First-principles data

GGA-PBEsol gives Nb on Al's site at the 1/2⟨110⟩ edge dislocation in Al (Fm-3m) (Burgers vector 1/2⟨110⟩, line along ⟨112⟩, glide plane (111), one defect per 9.8 Å of line) a d$_{NN}$(Nb) in the bulk of 2.81 angstrom and a Löwdin charge of Nb in the bulk of 0.12 e.
GGA-PBEsol predicts that Nb substituting for Mo at a ⟨100⟩ edge dislocation in Mo (Im$\bar{3}$m) (b = ⟨100⟩, line direction ⟨011⟩, slip plane (011), defect spacing of 8.9 Å along the line) has a nearest-neighbor distance of Nb at the dislocation core of 2.54 angstrom, a Löwdin charge on Nb at the dislocation core of 0.12 e, a distance of the lowest-energy site from the dislocation core centre of 1.6 angstrom and an excess Voronoi volume of the lowest-energy site, evaluated in the undecorated dislocation core of 23.7 %.
GGA-PBEsol predicts that Nb_Ta at the 71° mixed 1/2⟨111⟩ dislocation in Ta (Im$\bar{3}$m) (1/2⟨111⟩(110) slip system, dislocation line along ⟨111⟩, one defect every 8.5 Å along the dislocation) has a d$_{NN}$(Nb) in the bulk of 2.83 angstrom and a Löwdin charge of Nb in the bulk of 0.05 e.